| formula | space group | theory | remark | ρ_calc [g/cc] |
|---|---|---|---|---|
| Au5CaGe2 | No. 71 | r2SCAN | elastically unstable | 12.1 |